DFT (r2SCAN) predicts that ZnO (zinc oxide) (I4/m, no. 87) has a minimum Zn–O interatomic distance of 1.90 Å.